Calculations on Fe₂CoPt₃Rh₂ (Pmm2) with DFT-PBEsol yield a net spin moment of 1.20 μB/atom.

With DFT (LDA), we obtain for a freestanding sheet of stannic sulfide an ionisation energy of 6.88 eV.